Computed values

compound; space group; system; theory; result
Mg3CdZn4Se8; Pm; -; mBJ; hole eff. mass (directional harmonic avg.) 0.590 m_e
cesium hexabromoselenate; Fm3̄m; +1% equibiaxial strain in (001); PBEsol; volume 34.2 Å³ per atom